Simulation summary

r2SCAN predicts that wurtzite Zn0.67Mg0.33O with 4.17% Ca on the cation sublattice (zero pressure, one Zn30Mg16Ca2O48 SQS) (remark: not checked against measurements) has an a-axis lattice parameter of 3.271 Å and a lattice constant c of 5.179 Å.
HSE06 gives wurtzite AlN alloyed with Ca and Si at 4.17% and 4.17% of the cation sites, respectively (zero pressure, one Al44Ca2Si2N48 SQS) (remark: not checked against measurements) an a-axis lattice parameter of 3.124 Å and a lattice constant c of 4.995 Å.
r2SCAN predicts that a random bcc Mo0.667Re0.333 alloy has an a-axis lattice constant of 3.131 Å, a mean first-neighbor Mo-Mo distance of 2.709 Å, an average Mo-Re bond length, d_avg of 2.711 Å and a mean first-neighbor Re-Re distance of 2.722 Å.
LDA gives a (100)-oriented TiO2/SiO2 superlattice in the rutile structure (5/1 cation-layer period, stress-free, P2/m symmetry, axes of the parent rutile cell) (remark: not checked against measurements) a cell length a of 4.516 Å, a b lattice parameter of 4.477 Å, a lattice parameter c of 2.875 Å, a formula unit volume V_fu of 29.07 Å³ and a maximum absolute deviation of the lattice angles α, β, γ from 90° of 0.4 deg.
When Al2La (Fd-3m) is measured, a = 8.125 Å (C15). PBEsol predicts that cubic Laves phase Al2La has an a-axis length of 8.0605 Å.
HSE06 gives polar orthorhombic (Pca21) ZrO2 with Ga on 6.25% of the cation sites, Sc on 6.25% of the cation sites and compensating vacancies on 3.12% of the O sites (stress-free, one quasi-random Zr28Ga2Sc2O62 cell) (remark: not checked against measurements; the polar phase is strongly distorted) an a-axis lattice parameter of 5.257 Å, a unit-cell parameter b of 5.064 Å and a lattice constant c of 5.081 Å.
HSE06 predicts that wurtzite GaN alloyed with Li and Zr at 4.17% and 8.33% of the cation sites, respectively (zero pressure, one Ga42Zr4Li2N48 SQS) (remark: not checked against measurements) has an a-axis lattice parameter of 3.224 Å and a lattice constant c of 5.199 Å.
HSE06 predicts that cation-codoped polar orthorhombic HfO2 containing Sc (6.25% of cation sites) and Ta (6.25% of cation sites) (zero pressure, one Hf28Sc2Ta2O64 SQS) (remark: not checked against measurements) has an a-axis lattice parameter of 5.237 Å, a unit-cell parameter b of 5.021 Å and a lattice constant c of 5.052 Å.